DFT results

compound	system	functional	remark	result
CH₃C(C)C(C)CH₂(ads) → CH₂C(C)C(C)CH₂(ads) + H(ads) on Ru(0001) at an O precoverage of 3.9 nm⁻²	simulation cell of 1.02 nm² in the surface plane	r2SCAN+rVV10//rev-vdW-DF2	not checked against measurements; the layer rearranges into a higher form than its reference, and a lower one may exist	reaction energy (each species adsorbed separately) 0.16 eV
Al(C₂H₅)Br(ads) → AlBr(ads) + C₂H₅(ads) on γ-TiAl(110) with Al termination	-	optB88-vdW//rev-vdW-DF2	this method puts whole depositions too far uphill	reaction energy (each species adsorbed separately) 0.34 eV
Si(111) with a monolayer of H (one on each outermost Si atom)	etch step (*Si)SiH2(OH) + H(g) → *Si• + SiH3(OH)(g) (H• breaking the last Si-Si back bond), periodic slab with a lateral area of 1.15 nm²	RPBE//r2SCAN+rVV10	not checked against measurements; a state may be no true minimum	reaction energy (from the separated reactants to the adsorbed products, before desorption) -1.15 eV; desorption energy of the gaseous product -0.17 eV
bond scission of adsorbed ZnCl₂ that gives ZnCl* and Cl* on copper (111)	-	rev-vdW-DF2	this method puts whole depositions too far uphill	reaction energy (each species adsorbed separately) -0.30 eV
bond scission of adsorbed PH₂ that gives PH* and H* on cobalt (0001)	-	r2SCAN+rVV10//rev-vdW-DF2	not checked against measurements	reaction energy (each species adsorbed separately) -0.39 eV
reaction Zn(N(CH3)2)(C2H5)* → Zn(N(CH3)2)* + C2H5* on W(110)	-	RPBE//rev-vdW-DF2	this method puts whole depositions too far uphill	reaction energy (each species adsorbed separately) -0.35 eV
otherwise clean Si0.25Ge0.75(001)-2×1, strained to the lattice of Si (−3.0%)	reaction H* + H* → H2(g) (recombinative desorption) at the two atoms of one dimer (Si-H and Si-H), 2.36 nm² cell	r2SCAN+rVV10	not checked against measurements; one random arrangement of the alloy	reaction energy (to the separated products) 2.00 eV; reaction energy (to the adsorbed products, before desorption) 1.94 eV; desorption energy of the gaseous product 0.06 eV
Ti(CH₃)Cl₃* dissociation into Ti(CH₃)Cl₂* and Cl* on the Si-terminated C49-TiSi₂(021) surface (a < c < b)	-	r2SCAN+rVV10//rev-vdW-DF2	this method puts whole depositions too far uphill; the surface itself rearranges	reaction energy (each species adsorbed separately) -1.61 eV